DFT results

When a neutral Pd antisite on the W site in Pd<sub>9</sub>WMg<sub>2</sub> (space group P4/mmm) (48-atom cell) is calculated with HSE06, the density of states within about 0.4 eV of the Fermi level is 0.527 states/eV per atom. When Cd<sub>2</sub>OS (space group P3m1) is calculated with HSE06, the calculated widest gap near the Fermi level is 0.626 eV and the calculated gap between filled and empty levels is 0.626 eV. When the (110) surface of TiNbVIr (space group F-43m) (6.5 Å film) is calculated with r²SCAN, the mean distance to the nearest neighbour is 2.605 Å, the distance between the film's outermost nuclei is 4.611 Å and the shortest distance between two atoms is 2.564 Å. When the Al<sub>3</sub>RhCa<sub>2</sub>(10-10) surface (space group P6<sub>3</sub>/mmc) (4.8 Å film) is calculated with GGA-PBEsol (remark: doubtful), the density of states within about 0.2 eV of the Fermi level is 0.883 states/eV per atom. When the AlInCu<sub>2</sub>Se<sub>4</sub>(100) surface (space group I-42m) (5.7 Å film) is calculated with HSE06, the calculated band gap is 1.72 eV. When Ca3Pd (space group Pnma) is calculated with optPBE-vdW (remark: doubtful: it includes the strain energy of another functional's geometry), the energy of formation is -0.48 eV/atom. We ran MACE-MPA-0 (machine-learned potential) on the RhLaGe(11-20) surface (space group P6<sub>3</sub>/mmc) (4.2 Å film) and found that its surface energy is 1.00 J/m2. When a sheet of Pt2Se3Te (space group C2/m) (3 layers) is calculated with HSE06 (remark: doubtful: this k-mesh is coarse for a metal), the electron affinity is 4.56 eV. We ran BEEF-vdW on the In<sub>5</sub>Pt(100) surface (space group P2<sub>1</sub>/m) (8.3 Å film) (remark: doubtful: it includes the strain energy of another functional's geometry) and found that its surface energy is 0.45 J/m2. When a neutral Pb vacancy (next to 3 S and 3 Se) in MgPb2S2Se (space group P3m1) (24-atom cell, from the pure elements) is calculated with r²SCAN, the defect formation energy is 2.58 eV. When the (100) surface of YPt2In (space group P21/m) (10.5 Å film) is calculated with HSE06, the calculated band gap is 0.00 eV. We ran HSE06 on the (101) surface of Zn2GeTe4 (space group I-42m) (5.3 Å film) and found that its mean distance to the nearest neighbour is 2.566 Å, its distance between the film's outermost nuclei is 4.105 Å and its shortest distance between two atoms is 2.550 Å.